Si9C (R3m), (11-20) surface, 7.4 Å film by Tersoff (force field) -> surface energy 1.03 J/m2
rutile GeO2 (P42/mnm), (001) surface, 7.2 Å film by SevenNet-l3i5 (machine-learned potential) -> surface energy 1.93 J/m2
(110)-oriented B2 NiAl surface (Pm-3m), 6.1 Å thick layer by DFT-r2SCAN (remark: doubtful: it includes the strain energy of another functional's geometry) -> surface energy 1.83 J/m2
(001)-oriented Ca3NAs surface (Pnma), 10.0 Å thick layer by DFT-PBEsol -> surface energy 0.86 J/m2
(11-20)-oriented TiSiC2 surface (R3m), 6.3 Å thick layer by SevenNet-l3i5 (machine-learned potential) -> surface energy 1.71 J/m2
(010)-oriented orthorhombic BaCl2 surface, 7.0 Å thick layer by PET-OMat-S+D3(BJ) (machine-learned potential) -> surface energy 0.42 J/m2
(001)-oriented MoCrSi2 surface (P21), 9.4 Å thick layer by DFT (LDA) (remark: doubtful: it includes the strain energy of another functional's geometry) -> surface energy 2.66 J/m2
chalcopyrite AgGaS2 (I-42d), (110) surface, 8.0 Å film by DFT (LDA) (remark: doubtful: it includes the strain energy of another functional's geometry) -> surface energy 0.60 J/m2
(11-20)-oriented delta-WN surface, 8.6 Å thick layer by DFT-PBE -> surface energy 1.64 J/m2
(110)-oriented Ni2CuAl surface (Pmm2), 4.2 Å thick layer by DFT-r2SCAN (remark: doubtful: it includes the strain energy of another functional's geometry) -> surface energy 1.63 J/m2
TaRe (Cmmm), (100) surface, 9.4 Å film by DFT (LDA) -> surface energy 3.87 J/m2
(100)-oriented ordered InP0.2As0.8 surface (I-4m2), 4.3 Å thick layer by DFT (LDA) (remark: doubtful: it includes the strain energy of another functional's geometry) -> surface energy 0.56 J/m2